| Formula | Space group | Theory | Remark | Result |
|---|---|---|---|---|
| GaAlAsSb | P3m1, #156 | PBEsol | doubtful: the gap is so narrow that the bands may be inverted | hole effective mass (harmonic mean over directions) 0.127 m0 |
| RbCN | Pmmn | r²SCAN | - | hole effective mass (harmonic mean over directions) 3.647 m0 |
| Li₂Ba₂ZrSeS₄ | C2/m, #12 | PBEsol | - | hole effective mass (harmonic mean over directions) 0.906 m0; Hill shear modulus 25.19 GPa; E_VRH 63.36 GPa; maximum phonon frequency at Γ (simulation cell) 418.9 cm-1; Li₂Ba₂ZrS₅–Li₂Ba₂ZrSe₅ mixing energy (C2/m endmembers as reference) 5.563 meV/atom; Poisson's ratio from the Hill-averaged bulk and shear moduli 0.257 |
| AlVO4 | Cmcm | r2SCAN+D3(BJ)-ATM | - | hole effective mass (harmonic mean over directions) 1.908 m0; maximum phonon frequency at Γ (simulation cell) 991.9 cm-1 |
| PbBe₃TeSSe₂ | Cm, #8 | MS2 | doubtful | hole effective mass (harmonic mean over directions) 0.606 m0 |
| SbAs₃O₄F₄ | P1, #1 | WC | - | hole effective mass (harmonic mean over directions) 1.718 m0 |
| HfTi₂Pt₄P₄ | I4̄2m, #121 | PBEsol | - | hole effective mass (harmonic mean over directions) 1.529 m0; Hill shear modulus 41.61 GPa; E_VRH 114.1 GPa; C11 183.1 GPa; C12 134.0 GPa |
| Sc₂In₂GaN₅ | R3̄m, #166 | HLE17 | - | hole effective mass (harmonic mean over directions) 0.741 m0 |
| Pb3GeS3Se | Pmmm | mBEEF | doubtful | hole effective mass (harmonic mean over directions) 0.124 m0 |
| ZnGa₂SSe₃ | P1, #1 | mBJ | - | hole effective mass (harmonic mean over directions) 0.510 m0 |
| LiTaOsGe | F-43m | mBEEF | - | hole effective mass (harmonic mean over directions) 0.463 m0 |
| Pb₂InTaO₆ | P4/mmm, #123 | r²SCAN | doubtful | hole effective mass (harmonic mean over directions) 0.692 m0 |